We ran B3LYP-D4/C-PCM with 12 explicit outer waters on the [Pb(C2H7NO)(OH)(H2O)]⁺ cation in water (seesaw, singlet, ligand bound by 1 alcohol OH and 1 amine N, protonated at coordinated alcohol O; ligand, in any protonation state: ethanolamine) and found that its average distance from lead to the coordinated amino nitrogen is 2.480 Å, its ⟨r(Pb–OH_alcohol)⟩ is 2.624 Å, its mean Pb–OH bond distance is 2.270 Å, its average Pb–O_w bond distance is 2.638 Å, its no. of H-bonds donated to outer H₂O is 5 and its hydrogen-bond number N_HB (donor: outer waters, acceptor: solute) is 4.